First-principles data

Crystal; Symmetry; System; Theory; Remark; Result
clean Si(001)-(2×1) surface; -; reaction H2O(g) → OH* + H* (dissociative adsorption) at facing atoms of two dimer rows (bare Si and bare Si), 2.36 nm² cell; transition-state theory on RPBE//r2SCAN+rVV10; "r2SCAN+rVV10 missed its lab check on barriers; a state with two lone dangling bonds may have a lower, spin-polarized form"; "log10 of the rate of crossing the barrier in s⁻¹ (from the gas at 1 Torr, per free site, 400 °C) 0.3; log10 of the rate of crossing the barrier in s⁻¹ (from the gas at 1 Torr, per free site, 600 °C) 0.8; log10 of the rate of crossing the barrier in s⁻¹ (from the gas at 1 Torr, per free site, 800 °C) 1.2; log10 of the rate of crossing the barrier in s⁻¹ (from the gas at 1 Torr, per free site, 1000 °C) 1.5; log10 of the rate constant of crossing the barrier in s⁻¹ (from the adsorbed state, 400 °C) 8.0; log10 of the rate constant of crossing the barrier in s⁻¹ (from the adsorbed state, 600 °C) 9.1"
CuAu; P4/mmm; (110) surface, L10 structure, 17.1 Å slab, relaxed in the 1×1 cell, cut between atomic planes 1.42 Å apart, with Cu outermost on one side and Au on the other; DFT-r2SCAN; -; "work function (on the side cut with Cu outermost) 4.18 eV; work function (on the side cut with Au outermost) 5.06 eV"
hydroxylated m-HfO2(-111) slab with 2.3 singly coordinated and 2.3 bridge-bonded OH groups per nm² of surface; -; Si atom (bonded to 2 H and N, and to 2 O of the surface) of intact adsorbed SiH3(NEt2), coverage 0.76 per nm²; r2SCAN ΔSCF on r2SCAN+rVV10 geometries; its lab check passed, but had no case like this; core-level Si 2p3/2 binding energy (from the vacuum level of the adsorbate-free surface, calibrated to one measured line) 106.22 eV
α-CaF2; -; lanthanum substitutional on calcium, net spin 0 μB at charge -1 and 1 μB at charge -2; HISS; this method missed its lab check; "transition level above valence band (-1/-2) 10.34 eV; transition level below conduction band (-1/-2) 0.25 eV"
hexagonal NbSi2; P6222; freestanding nanowire (growth direction [0001], diameter 0.87 nm), 27 atoms per repeat, as Nb9Si18; RPBE on rescaled r2SCAN geometries; "this method missed its lab check on elements' work functions; partly reconstructed from the ideal cut"; work function 4.05 eV
AlI3* → AlI2* + I* on Al/Cu-terminated θ-CuAl2(101); -; -; rev-vdW-DF2; -; "Al-I distance in the transition state (breaking bond) 3.05 Å; magnitude of the transition state's imaginary frequency (rigid slab) 16 cm-1; net Bader charge on the adsorbate in the transition state -0.25 e; zero-point correction to the forward barrier 0.00 eV"
elementary step Ru(dmbd)(CO)3* → Ru(CH3C(CH)C(CH2)CH3)(CO)3* + H* on NH-precovered Ru(0001) (7.5 NH/nm²); -; 1.59 nm² cell, dmbd: 2,3-dimethylbutadiene; optB88-vdW//rev-vdW-DF2; "the same calculation in rev-vdW-DF2 missed its lab check on clean surfaces' barriers; the layer has a lower arrangement that the search missed"; energy of the transition state relative to the gas-phase reactant -1.70 eV
NH2/NH-terminated β-Si3N4(0001) (6.0 NH2 nm⁻², 6.0 NH nm⁻²); -; "band of the Mo-N stretch of N bonded to C and Mo (mixed with the C-N stretch of N bonded to C and Mo; bend of NH bonded to Mo and Si; one mode per cell) at the reacting site after the step N-H* + Mo(NtBu)2(NMe2)2 → N-Mo(NtBu)2(NMe2)* + HNMe2, 1.5 nm² cell"; r2SCAN+rVV10; "such values missed their lab check in r2SCAN+rVV10; the product may have lower forms"; harmonic wavenumber 1105 cm-1
cubic Y2O3; Ia-3; Zr on Y's site, on the Y site with 6 O neighbours at a mean 2.28 Å, net spin 0 μB at charge +1 and 1 μB at charge 0, in a metastable form at charge +1; DFT-r2SCAN; "from an extrapolated curve; such values missed their lab check"; "relaxation energy (charge 0, from the geometry of charge +1) 1.06 eV; Huang Rhys factor (charge 0, from the geometry of charge +1) 26"
monoclinic WO3; P21/c; platinum substitutional on tungsten; DFT-r2SCAN; this charge state isn't settled; "distance from the Pt atom to its nearest neighbour, O (charge -1) 1.89 Å; displacement of the Pt atom from the lattice site (charge -1) 0.20 Å; distance from the Pt atom to its nearest neighbour, O (charge -2) 1.94 Å; displacement of the Pt atom from the lattice site (charge -2) 0.20 Å"
in-plane Ge diffusion at the Ir(111)/TiN(111) coincidence interface (Ti-terminated TiN); -; matched at 16:13 surface cells, rotated by 13.9°, TiN strained by 0.8% and 0.8%; RPBE; "the same calculation in r2SCAN missed its lab check; an idealized interface"; energy of the substitutional Ge above the most stable state of Ge there 0.00 eV
amorphous InGaO_x (In/Ga = 3/1); -; "In atom (bonded to 6 O; 3.72 Å from the defect) at an O vacancy holding one H (charge +1; as H on metal; the missing O was bonded to 3 In and 1 Ga; nearest metals Ga at 2.0 Å, In at 2.1 Å, In at 2.2 Å, In at 2.4 Å and In at 3.6 Å)"; DFT-r2SCAN; "such values missed their lab check, which had only other elements; a learned potential made the glass"; "quadrupole coupling C_Q of ¹¹⁵In 249 MHz; field-gradient asymmetry η 0.28"
Ga3AlP4; P-43m; Sb on Al's site, an ordered alloy, with the pure elements as reservoirs; r2SCAN with HSE06 band edges; not checked against measurements; "formation energy with Fermi level in mid gap 3.47 eV; most stable charge with Fermi level in mid gap 1 e"
amorphous GaZnO_x (Ga/Zn = 1/2); -; "O atom (bonded to 1 Ga and 2 Zn; 3.85 Å from the defect) at an O vacancy (charge +2; the missing O was bonded to 1 Ga and 3 Zn; nearest metals Zn at 2.3 Å, Zn at 2.8 Å, Zn at 3.3 Å, Zn at 3.3 Å and Zn at 3.6 Å)"; DFT-r2SCAN; "such values missed their lab check; a learned potential made the glass; includes a lasting rearrangement of the glass"; "quadrupole coupling C_Q of ¹⁷O 5.29 MHz; field-gradient asymmetry η 0.14"
F substituting for one Ni atom 3.4 Å beneath the (100) surface of ferromagnetic Ni; -; -; rev-vdW-DF2; -; "height of F above the clean surface's top atoms -3.20 Å; displacement of F from the lattice site 0.46 Å; distance from F to the nearest Ni 2.15 Å; Bader charge of F -0.70 e; change in the slab's magnetic moment -0.1 μB; largest displacement of a host atom 0.08 Å"
vapor-phase conversion of RhCl3 into RhH(OH)Cl3 via H2O oxidative addition; -; -; PW6B95-D3(BJ)//ωB97X-D3(BJ); "the same calculation in ωB97M-V missed its lab check on activation energies; a ground state's spin is unsure"; activation enthalpy at 298 K (from separated reactants, triplet path) 125.7 kJ/mol
3C-SiC; -; gold substitutional on silicon, 3C polytype, charge -2, spin 1/2, about Cs symmetry, nucleus: C with 3 Si at 1.82 to 1.84 Å and 1 Au at 2.14 Å, with the most spin; PBEsol on HSE06 geometries; -; "isotropic ¹³C hyperfine coupling a 15.4 MHz; axial ¹³C hyperfine coupling b (A∥ = a + 2b) 19.1 MHz; net spin on the atom (in its Voronoi cell) 0.203 electrons"
AlI3 on Al-terminated Al3Ta(110) with 8.6 preadsorbed CH3O per nm²; -; 1.4 nm² cell; optB88-vdW//rev-vdW-DF2; "the same calculation in rev-vdW-DF2 missed its lab check on clean surfaces; an adsorbed state may be short-lived; the layer has a lower arrangement that the search missed; it binds differently on the clean surface"; change in adsorption energy from the clean surface (positive if weaker) 1.81 eV
transition state of the gas-phase reaction MoCp2 + C6H5OH → MoH(OC6H5)Cp2; -; "singlet path; second reactant: a molecular model of a phenolic hydroxyl; surface modeled: an oxidised carbon mask, or a resist"; ωB97X-D3(BJ); -; "magnitude of the imaginary frequency 1343 cm-1; total Hirshfeld charge on the first reactant's atoms 0.16 e"
α-quartz SiO2; P3221; Zr on Si's site next to interstitial F, charge 0, spin 1/2, about C1 symmetry, nucleus: Si with 4 O at 1.61 to 1.63 Å, 3.53 Å from the atom with the most spin; r2SCAN on HSE06 geometries; the isotropic part lacks core polarization; "isotropic ²⁹Si hyperfine coupling a -0.06 MHz; axial ²⁹Si hyperfine coupling b (A∥ = a + 2b) -0.36 MHz"
wurtzite GaN; P63mc; sodium substitutional on gallium, charge +1, 3 unpaired electrons, no free-carrier scattering, 1e20 defects/cm³, 300 K, relaxation-time approximation; HSE06 (partly with r2SCAN force constants) + T-matrix and Boltzmann transport; "the same calculation in r2SCAN missed its lab check on dopants that give free carriers; the defect's scattering is probably a little low; leaves out scattering by the defect's spin or reorientation; the change in the bonds probably reaches beyond the atoms calculated; from a small supercell, whose images affect the defect strongly"; "phonon frequency (below which 50% of the heat is carried) 1.8 THz; phonon mean free path (below which 50% of the heat is carried) 690 nm"
monoclinic InGaZnO4; P2/m; tungsten substitutional on indium, Ga and Zn ordered in rows, charge +1, spin 1, on the In site with 6 O at a mean 2.19 Å, about C2h symmetry, nucleus: W with 6 O at 2.02 to 2.13 Å, part of the defect and with the most spin; r2SCAN on HSE06 geometries; "transition-metal guests' couplings missed their lab check; sensitive to the k-mesh; rough, as it's sensitive to the k-mesh; the orbital term is left out, and may be large; the isotropic part lacks core polarization; in a test radical the isotropic part was over 25% off the all-electron value"; axial ¹⁸³W hyperfine coupling b (A∥ = a + 2b) 14.2 MHz
amorphous Al2O3 with a surface OH concentration of 7.2 × 10¹⁴ cm⁻²; -; etch step *Al + *OH + HI(g) → *Al-I + H2O(g) (HI turning OH into H2O), 1.11 nm² cell; r2SCAN+rVV10; "not checked against measurements; one patch of a glass that a learned potential made; the surface is metastable, as it has a lower form"; "adsorption energy before reaction (negative if bound) -0.47 eV; reaction energy (from the separated reactants to the separated products, at the best site found) -0.41 eV"
Si3H8* ⟶ SiH3SiHSiH3* + H* on a 7.6 nm⁻² Si-precovered, Si-terminated IrSi(011) surface (b < a < c); -; 1.57 nm² cell; rev-vdW-DF2; -; "Si-H distance in the transition state (breaking bond) 1.65 Å; magnitude of the transition state's imaginary frequency (rigid slab) 84 cm-1; net Bader charge on the adsorbate in the transition state -0.22 e; zero-point correction to the forward barrier -0.05 eV"